an extra K atom in amorphous WO3 (charge +1, mean over cells) was studied in r2SCAN+rVV10 on r2SCAN geometries (remark: not checked against measurements; a learned potential made the glass), where its activation barrier for moving 10 Å from the ground-state site equals 0.64 eV.
the gas-phase dissociative electron attachment e⁻ + c-C4H7F → C4H7 (SMILES [CH]1CCC1) + F⁻ (parent molecule: fluorocyclobutane) was studied in PBE0-D3(BJ)//ωB97X-D3(BJ) (remark: not checked against measurements), where its 0 K thermochemical threshold energy equals 1.60 eV.
Ir on Hf's site in monoclinic HfO2 (P21/c) (net spin 1 μB at charge 0 and 0 μB at charge -1) was studied in DD-r2SCAN (remark: the host also self-traps holes; such values missed their lab check), where its vertical emission energy for radiative hole capture at charge state -1 equals 2.16 eV and its vertical excitation energy from the VBM to the defect level, initial charge state 0 equals 3.93 eV.
gaseous Mo(NtBu)2(OH)2⁺ (doublet, cation of: bis(tert-butylimido)dihydroxomolybdenum) was studied in ωB97X-D3(BJ), where its Hirshfeld spin population on each OH ligand equals -0.01.
a free pair of neutral sulfur and bismuth atoms (ΔE = E_pair − ΣE_atom, lowest electronic state identified) was studied in scalar-relativistic CCSD(T) (remark: not checked against measurements; less sure, as one determinant describes the pair poorly), where its energy relative to the separated atoms at R = 0.5 Å equals 1930.2 eV.
the SiF2(NCO)⁺ + F + 2e⁻ channel in electron ionization of gaseous SiF3(NCO) was studied in ωB97M-V//ωB97X-D3(BJ) (remark: not checked against measurements), where its 0 K thermochemical threshold energy equals 15.16 eV.
Within r2SCAN+rVV10, one He atom in non-crystalline Al2SiO5 (deepest energy well in a single cell, centered 2.55 Å from the closest atom of the undisturbed matrix, with a closest contact of 2.58 Å between He and O) (remark: not checked against measurements; a learned potential made the glass) is found to have an incorporation energy E_inc (free-gas reference, negative means bound) of 0.05 eV and a solution-energy zero-point correction ΔE_ZPE of 0.04 eV.
the reaction SiCl* → Cl* + Si* on Mo(111) was studied in optB88-vdW//rev-vdW-DF2 (remark: the same calculation in rev-vdW-DF2 missed its lab check; no saddle was found on the path), where its energy barrier of the proposed pathway from the adsorbed reactant equals 0.00 eV.
Sc-doped wurtzite AlN with Sc on 25% of cation sites ((0001) film, -1% epitaxial strain, one Al36Sc12N48 SQS supercell, single-domain state) was studied in r2SCAN+rVV10, where its clamped-ion piezoelectric stress constant e33 equals -0.56 C/m2, its internal-strain contribution to the piezoelectric constant e33 equals 2.51 C/m2 and its frozen-ion elastic constant C33 equals 405 GPa.
Within HSE06-D3//r2SCAN+rVV10, trimethylsiloxy-functionalized α-cristobalite SiO2(101) (2.4 OSiMe3 and 2.4 OH per nm²) with adsorbed PCl3 (molecularly adsorbed at 0.61 per nm²) (remark: not checked against measurements; distant slab atoms move, so it may depend on the cell's size; one of several forms of this termination) is found to have an energy of adsorption, negative when adsorption is favorable of -0.48 eV.
An O atom (bonded to 4 Zn; to 1 Ga and 2 Zn without the defect; 3.58 Å from the defect) at an O vacancy (charge 0; the missing O was bonded to 2 Ga and 1 Zn; nearest metals Ga at 2.3 Å, Zn at 2.7 Å, Ga at 3.1 Å, Ga at 3.2 Å and Zn at 3.5 Å) in amorphous InGaZnO4 was studied in r²SCAN (remark: such values missed their lab check; a learned potential made the glass; includes a lasting rearrangement of the glass), where its electric quadrupole coupling constant C_Q of the O-17 nucleus equals 3.99 MHz and its η_Q equals 0.63.
Within DD-RSH-CAM, an interstitial manganese atom in zinc-blende InAs (remark: this charge state isn't settled) is found to have a minimum Mn–As interatomic distance in charge state +2 of 2.63 angstrom.
the gas-phase dissociative electron attachment e⁻ + ZnCl(hmds) → ZnCl + hmds⁻ (hmds: bis(trimethylsilyl)amido) was studied in PBE0-D3(BJ)//ωB97X-D3(BJ) (remark: not checked against measurements), where its 0 K thermochemical threshold energy equals 1.35 eV.
Within B2GP-PLYP-D3(BJ)//ωB97X-D3(BJ), Br⁺ fragment ion production via e⁻ + MoBr3 → MoBr2 + Br⁺ + 2e⁻ in the gas phase (remark: not checked against measurements) is found to have a 0 K thermochemical threshold energy of 15.10 eV.
the gas-phase ion-pair formation e⁻ + CrO2Br2 → CrO2Br⁺ + Br⁻ + e⁻ was studied in PBE0-D3(BJ)//ωB97X-D3(BJ) (remark: not checked against measurements; a ground state's spin is unsure), where its 0 K thermochemical threshold energy equals 9.60 eV.
AlEt3 adsorbed on a free monolayer of MoS2, with one top S in 16 missing (molecularly adsorbed at 0.72 per nm²) was studied in HSE06-D3//r2SCAN+rVV10 (remark: not checked against measurements; counts from the monomer, though the vapour can be largely dimers), where its energy of adsorption, negative when adsorption is favorable equals -1.15 eV.
Within r²SCAN, an In atom (with a share of the trapped electrons; neighbours O at 2.07, 2.18, 2.29 and 2.46 Å; nearest metal In at 2.87 Å; 3.53 Å from the defect) at interstitial H (charge -1; as a hydroxyl; nearest metals Zn at 2.6 Å, In at 2.8 Å, In at 2.9 Å, In at 3.1 Å and In at 3.1 Å) in amorphous In-Ga-Zn oxide (In:Ga:Zn = 5:1:3) (remark: a learned potential made the glass; metals trap two of the electrons, and in HSE06 such forms are almost never as stable as charge +1; includes a lasting rearrangement of the glass) is found to have a n_s(defect) − n_s(no defect) within the same atom's sphere of 0.11.
The reaction O-H* + Ru(C6H6)(chd) → O-Ru(chd)(C6H6·H)* (Ru(C6H6)(chd) = (benzene)(1,3-cyclohexadiene)ruthenium) on Cu2O(100) with 5.6 bridging OH per nm² (a model of copper's native oxide) (1.43 nm² cell, gas at 10 Pa) was studied in transition-state theory on optB88-vdW//r2SCAN+rVV10 (remark: r2SCAN+rVV10 missed its lab check on sticking probabilities; a lower path may exist; with estimated vibrations), where its lg(k/s⁻¹) for the reaction starting from the adsorbed state, 250 °C equals -4.3.
Within r2SCAN with semicore states, an O atom (bonded to 1 In, 1 Ga and 1 Zn at 1.91 to 2.07 Å) in amorphous InGaZnO_x (In/Ga/Zn molar ratio 2/1/2) (defect-free, melt-quenched sample 1) (remark: such values missed their lab check; a learned potential made the glass) is found to have an electric quadrupole coupling constant C_Q of the O-17 nucleus of 5.49 MHz.
Within GGA-PBEsol, Sc-doped anatase TiO2 (3 Sc substituting for Ti and 1 interstitial Sc per 12 formula units) (most stable configuration found, fully relaxed cell, P1 symmetry, ideal anatase axes with a ≤ b) (remark: the same calculation in PBEsol on the r2SCAN+rVV10 structure missed its lab check) is found to have an optical relative permittivity parallel to a of 5.82, an ε_∞ along b of 5.57 and an optical dielectric constant along the c axis of 5.41.
Within PBEsol ΔSCF on HSE06 geometries, an O atom (bonded to 2 Si at 1.64 to 1.81 Å and 1 Hf at 2.21 Å; 2.2 Å from the defect's centre; 1.8 Å into the amorphous SiO2 from the interface) at interstitial H (charge -1; 0.9 Å into the amorphous SiO2 from the interface) in a stack of a-HfO2/a-SiO2 stack (remark: atoms' shifts narrowly missed their lab check; one small model of the interface; includes this model's interface dipole) is found to have an O 1s XPS peak shift toward higher binding energy from the average position inside the amorphous HfO2 before the defect is introduced of 1.35 eV, an O 1s core-level shift in the initial-state approximation, relative to the average for atoms inside the amorphous HfO2 in the absence of the defect of 0.43 eV and a total minus initial-state O 1s BE shift, both measured from the mean line inside the amorphous HfO2 with the defect absent of 0.92 eV.
Within GGA-PBEsol, the solute Al on the (0001) surface of Ru (P63/mmc) (unreconstructed, with the A step (close-packed, with a square microfacet), on the vicinal (01-19) surface with terraces 10.5 Å wide on average, between A and B steps in turn, one Al per 8.1 Å of step, with Al as an adatom on the terrace, in an fcc hollow) (remark: not checked against measurements; on a coarse k-mesh) is found to have an energy relative to the most stable adatom site on the terrace of 0.15 eV.
rock salt Al0.75Sc0.25N with Y on 8.33% of the cation sites (stress-free, one quasi-random Al32Sc12Y4N48 cell) was studied in r²SCAN (remark: the same calculation in r2SCAN+rVV10 missed its lab check), where its relative energy (wurtzite phase = 0) equals 228.5 meV per formula unit.
SiCl4 adsorbate on a clean ZrN(100) substrate (coverage 0.73 per nm², reacted: split into SiCl3 (on Zr) and Cl (on Zr), 1 Si-Cl bond opened) was studied in r2SCAN+rVV10 (remark: this method missed its lab check; other products may be lower), where its reactive adsorption energy E_ads vs. gas-phase adsorbate (more negative = stronger binding) equals -4.09 eV.
Within LDA, wurtzite GaN with Mg on 8.33% of the cation sites and Nb on 4.17% of the cation sites (stress-free, one quasi-random Ga42Mg4Nb2N48 cell) (remark: not checked against measurements) is found to have an ε_⊥^S (static, E ⊥ c) of 10.22 and a κ_33 (static, fixed strain) of 11.45.
OCHNCHCO adsorbed on Cu(111) was studied in rev-vdW-DF2, where its net charge of the adsorbed species by Bader analysis equals -1.13 e, its work function change upon adsorption at one adsorbate per 0.9 nm² equals -0.23 eV and its highest unscaled harmonic adsorbate frequency ω_max equals 3014 cm⁻¹.
Within LAK on r2SCAN geometries, an In atom (neighbours O at 2.04, 2.08, 2.15, 2.19 and 2.38 Å; nearest metal Ga at 3.11 Å; 4.35 Å from the defect) at an O vacancy (charge +1; the missing O was bonded to 1 In and 2 Ga; nearest metals Ga at 1.8 Å, Ga at 1.9 Å, In at 2.2 Å, Ga at 3.0 Å and Ga at 3.2 Å) in amorphous In-Ga-Zn oxide (In:Ga:Zn = 1:4:1) (remark: not checked against measurements; a learned potential made the glass; the isotropic part lacks core polarization; this form is never the stable one in HSE06) is found to have a Fermi contact term for ¹¹⁵In of 52.9 MHz, a ¹¹⁵In hyperfine coupling tensor principal component (smallest in magnitude) of 51.7 MHz, a principal hyperfine parameter A_ii of ¹¹⁵In (second largest in magnitude) of 52.4 MHz and a ¹¹⁵In hyperfine coupling tensor principal component (largest in magnitude) of 54.5 MHz.
Within RPBE, Mo/Co(0001) (single Mo adatom, 0.25 ML C) (remark: the same calculation in r2SCAN+rVV10 missed its lab check on metal adatoms; the added element's arrangement is assumed; one such structure, met by chance) is found to have an adsorption energy relative to the gas-phase atom after incorporation into or restructuring of the surface of -6.567 eV.
Within HSE06 ΔSCF on r2SCAN geometries, O on Se's site next to interstitial H in 2H-WSe2 (P63/mmc) (2H polytype, at the measured lattice, charge +1, atom: Se with 3 W at 2.52 Å and 1 O at 2.86 Å, 2.9 Å from the defect) (remark: such values missed their lab check, which had only other elements) is found to have a Se 3d core-electron binding energy shift (ΔCEBE) relative to the pristine lattice of 0.45 eV.
2-atom Ti cluster on the clean buckled-dimer Si(100)-p(2×2) surface (lowest-energy structure found, unreacted with the surface) was studied in rev-vdW-DF2 (remark: the same calculation in r2SCAN+rVV10 missed its lab check; may include a change of the surface itself; an atom lies within the surface; rests on an intact structure that is metastable against reacting with the surface; the flat form isn't level), where its island binding energy per atom with respect to well-separated adatoms (> 0 if bound) equals -0.50 eV, its reaction energy for cluster(N) → cluster(N−1) + isolated adatom, all adsorbed equals -1.00 eV, its ΔE per atom relative to bulk metal equals 0.47 eV and its average binding energy per atom of the supported cluster, free-atom reference (positive = bound) equals 4.91 eV.
the gas-phase reaction Al(CH3CH(CH3)O)Cl2 → Al(CH3)Cl2 + CH3CHO was studied in ωB97M(2)//PBE0-D3(BJ) (remark: not checked against measurements), where its enthalpy change for the reaction at 298 K equals 157.2 kJ/mol.
the Mo adatom on Al-terminated A15 Mo3Al(110) (ideal cut, lowest-energy termination) was studied in RPBE (remark: the same calculation in r2SCAN missed its lab check on pure metals' adatoms; a lower path may exist; uses lower magnetic states in which it wasn't relaxed; this ideal face wouldn't be stable in equilibrium), where its migration energy perpendicular to [001] equals 1.62 eV and its total activation energy of diffusion (E_form + E_mig), direction perpendicular to [001], stoichiometric crystal at 300 °C equals 2.52 eV.